crystal & space group & case & theory & remark & result \\
\hline
monoclinic SrAu$_2$Sn$_2$ & P2$_1$/m & - & PET-OMat-S (machine-learned potential) & - & bulk modulus B 58 GPa \\
tetragonal CaRuBN & P4/nmm & - & DFT (r2SCAN) & - & density of states within about 0.2 eV of the Fermi energy 0.487 states/eV per atom \\
HfZr7N8 & P-6m2 & - & WC & - & density of states within about 0.4 eV of the Fermi energy 0.275 states/eV per atom \\
cubic MgRuCoGe & F-43m & Ge$_{Ru}^{×}$, vs. pure elements, 32 atoms/cell & DFT (r2SCAN) & - & formation energy E$_f$ 1.70 eV \\
rhombohedral Cu$_2$SnCl$_6$ & R3 & - & TASK & - & CBM effective mass 0.77 m_e \\
monoclinic Sc$_3$Ag$_3$Te$_4$Se$_2$ & C2/m & - & SCAN+rVV10 & - & formation enthalpy -0.98 eV/atom \\
cubic LiPd$_2$ & Fd-3m & Cu$_{Li}$, site fraction 1/8 & MS-PBEl & doubtful: it includes the strain energy of another functional's geometry & ΔE$_{sub}$ 1.62 eV \\
cubic LiCu$_2$Si & Fm-3m & (110) slab, 8.0 Å thick layer & DFT (r2SCAN) & - & electron work function 4.00 eV \\
thorium nitride iodide & - & freestanding sheet & hybrid DFT (HSE06) & - & conduction band minimum below the vacuum level 2.71 eV \\
tetragonal Ti$_2$MnFeRh$_2$Al$_2$ & P-4m2 & Fe$_{Mn}^{×}$, 32-atom host supercell & DFT-PBEsol & - & density of states within about 0.4 eV of the Fermi energy 0.628 states/eV per atom; spin polarization P close to the Fermi level -39.26 %; total spin magnetic moment of the cell 2.442 μ_B; largest single-site spin moment (m$_{max}$) 0.897 μ_B \\
hexagonal Ca$_4$OCl$_6$ & P6$_3$mc & F$_{O}$, site fraction 1/4 & DFT (r2SCAN) & - & total spin magnetic moment of the cell 0.902 μ_B; largest single-site spin moment (m$_{max}$) 0.087 μ_B \\
monoclinic Co$_3$Ag$_2$Cu$_3$ & Cm & - & DFT-PBEsol & - & a-axis lattice constant 8.752 Å; unit cell dimension b 2.603 Å; cell parameter along the c axis 8.915 Å \\
Cs2PtHgBr6 & I4/mmm & (100) surface, 11.7 Å film & HSE12 & - & computed smallest valence-to-conduction band gap at the same k-point 2.434 eV \\
hexagonal Ti$_5$Ta & P-62m & Hf$_{Ta}$, site fraction 1/6 & SevenNet-l3i5 (machine-learned potential) & - & ΔE$_{sub}$ -0.19 eV \\
orthorhombic Mg$_2$Ag$_3$In & Cmmm & - & DFT-PBEsol & - & formation enthalpy -0.20 eV/atom \\
monoclinic Hg$_3$Zn$_2$Te$_5$ & C2 & Ag$_{Hg}$ (site 2 of 2), site fraction 1/9 & r2SCAN+SOC & doubtful: it includes the strain energy of another functional's geometry & ΔE$_{sub}$ 0.50 eV \\